First-principles data

| Compound | System | Method | Remark | √(C33^D/ρ) [km s⁻¹] |
|---|---|---|---|---|
| Zn and Ti co-doped wurtzite AlN (16.7% and 16.7% of cation sites, respectively) | (0001) film at +3% biaxial strain, one quasi-random Al32Zn8Ti8N48 cell | DFT-PBEsol | not checked against measurements | 8.01 |
| Zn and Zr co-doped wurtzite AlN (25% and 25% of cation sites, respectively) | stress-free, one quasi-random Al24Zn12Zr12N48 cell | DFT-PBEsol | - | 7.14 |
| wurtzite-type GaN with gadolinium substituted on 33.3% of the cation sites | (0001) film at -1% biaxial strain, one quasi-random Ga32Gd16N48 cell | r2SCAN+rVV10 | not checked against measurements | 5.95 |
| Zn and Mo co-doped wurtzite GaN (12.5% and 4.17% of cation sites, respectively) | stress-free, one quasi-random Ga40Zn6Mo2N48 cell | DFT (LDA) | not checked against measurements; the gap is narrow, which makes responses unsure | 7.59 |
| Mg and Zr co-doped wurtzite AlN (8.33% and 8.33% of cation sites, respectively) | (0001) film at +3% biaxial strain, one quasi-random Al40Mg4Zr4N48 cell | DFT-PBEsol | not checked against measurements | 8.79 |
| wurtzite-type Al0.75Sc0.25N with gallium substituted on 8.33% of the cation sites | (0001) film at -2% biaxial strain, one quasi-random Al32Sc12Ga4N48 cell | DFT-r2SCAN | not checked against measurements | 9.50 |
| wz-AlN with Si and compensating vacancies on 6.25% and 2.08% of the cation lattice sites, respectively | (0001) film at +3% biaxial strain, one quasi-random Al44Si3N48 cell | r2SCAN+rVV10 | not checked against measurements | 10.36 |
| wurtzite-type ZnO with magnesium substituted on 4.17% of the cation sites | stress-free, one quasi-random Zn46Mg2O48 cell | r2SCAN+rVV10 | not checked against measurements | 6.54 |
| wurtzite ZnO with Mg on 50% of the cation sites, with the dopants filling adjacent basal planes in turn | stress-free, Zn24Mg24O48 cell | DFT-HSE06 | not checked against measurements | 7.11 |
| wurtzite AlN with Zn on 25% of the cation sites and Ta on 12.5% of the cation sites | stress-free, one quasi-random Al30Zn12Ta6N48 cell | r2SCAN+rVV10 | - | 7.74 |
| Ca and Ge co-doped wurtzite GaN (8.33% and 8.33% of cation sites, respectively) | stress-free, one quasi-random Ga40Ca4Ge4N48 cell | r2SCAN+rVV10 | not checked against measurements | 7.71 |
| B and La co-doped wurtzite AlN (12.5% and 12.5% of cation sites, respectively) | stress-free, one quasi-random Al36B6La6N48 cell | DFT-PBEsol | - | 8.59 |
| wurtzite-type ZnO with calcium substituted on 8.33% of the cation sites | (0001) film at -3% biaxial strain, one quasi-random Zn44Ca4O48 cell | r2SCAN+rVV10 | not checked against measurements | 6.90 |
| Mg and Si co-doped wurtzite AlN (8.33% and 8.33% of cation sites, respectively) | stress-free, one quasi-random Al40Mg4Si4N48 cell | DFT (LDA) | - | 10.73 |
| wurtzite GaN with La on 33.3% of the cation sites | stress-free, one quasi-random Ga32La16N48 cell | DFT-PBEsol | not checked against measurements | 5.72 |
| wurtzite AlN with Zn on 8.33% of the cation sites and V on 4.17% of the cation sites | stress-free, one quasi-random Al42Zn4V2N48 cell | DFT-PBEsol | - | 10.00 |
| wurtzite-type ZnO with beryllium substituted on 25% of the cation sites | (0001) film at +2% biaxial strain, one quasi-random Zn36Be12O48 cell | DFT-PBEsol | not checked against measurements | 6.66 |
| wurtzite-type AlN with scandium substituted on 16.7% of the cation sites | (0001) film at 0% biaxial strain, one quasi-random Al40Sc8N48 cell | DFT-r2SCAN | not checked against measurements | 9.89 |
| wurtzite AlN with Li on 4.17% of the cation sites and Hf on 8.33% of the cation sites | stress-free, one quasi-random Al42Hf4Li2N48 cell | DFT-HSE06 | - | 9.19 |
| wurtzite AlN with Ga on 33.3% of the cation sites | stress-free, one quasi-random Al32Ga16N48 cell | DFT-HSE06 | - | 9.83 |
| wurtzite AlN with Mg on 8.33% of the cation sites and Hf on 8.33% of the cation sites | (0001) film at 0% biaxial strain, one quasi-random Al40Mg4Hf4N48 cell | DFT-r2SCAN | not checked against measurements | 9.17 |
| Zn and Ge co-doped wurtzite AlN (16.7% and 16.7% of cation sites, respectively) | stress-free, one quasi-random Al32Zn8Ge8N48 cell | DFT (LDA) | - | 9.51 |
| wurtzite ZnO with 6.25% uncompensated vacancies on the oxygen sublattice | stress-free, Zn48O45 cell | r2SCAN+rVV10 | not checked against measurements | 6.10 |
| wurtzite-type AlN with erbium substituted on 50% of the cation sites | stress-free, one quasi-random Al24Er24N48 cell | DFT-HSE06 | - | 5.75 |